Task: estimate the r²SCAN+rVV10 result for a surface Ni atom (bonded to 4 Si, and to C and Zn of the adsorbate; 0.3 Å above the adsorbate-free surface's top heavy atom) beside intact adsorbed ZnMe2 on bare NiSi(010), in the setting Pnma, whose b is the shortest axis (coverage 0.89 per nm²) (remark: the thin slab distorts; the surface is metastable, as it has a lower form; at best metastable, as a reacted form is lower).
Answer: shortest Ni-Si bond distance 2.29 Å, d_max(Ni–Si) 2.41 Å, bond length between surface Ni and adsorbate C 2.23 Å and bond length between surface Ni and adsorbate Zn 2.51 Å